Computed values

HSE06 predicts that an ultrathin sheet of S6Sn2Ti (remark: doubtful: the step to a band edge, which was taken from another method's bands, may not hold here) has an E_vac − E_VBM of 7.02 eV.